Simulation summary

Pd4Ga3Ge [R3], Li substituting for Ga, 1 in 12
functional: DFT (r2SCAN)
length of lattice vector a: 6.960 Å
lattice parameter c: 8.457 Å
mean dopant–neighbour distance over the 13 closest atoms: 2.804 Å
lattice volume change on a per-atom basis: -0.747 %

Mg2CdZnO4 [#65]
functional: DFT-PBEsol
average distance d_avg from Mg to the 6 nearest atoms: 2.192 Å

YRh2B2C, film, in (100) orientation,, ca. 8 Å thick, outermost rhodium exchanged for copper
functional: DFT (r2SCAN)
magnetic moment: 0.05 Bohr magnetons per atom

Hf4Zr2CN5 [#12]
functional: r2SCAN+SOC
electronic DOS in a window of about ±0.4 eV centered on the Fermi energy: 0.257 states/eV per atom

Sc2Ga3AlN6 [#65]
functional: TM
CBM effective mass: 0.27 m_e

La2Au4Ag3, (001) film, about 7 Å thick (on the ordered crystal's own axes)
functional: hybrid DFT (HSE06)
calculated VBM–CBM gap: 0.00 eV

Ti4NbGa3 [#140]
functional: DFT (r2SCAN)
magnetic moment: 0.33 Bohr magnetons per atom

LaNiIn [#189], (10-10)-oriented surface, t_film = 19.2 Å
functional: DFT (r2SCAN)
avg. NN distance rNN: 2.827 Å
slab thickness between the outermost nuclei: 18.00 Å
shortest interatomic distance d_min: 2.670 Å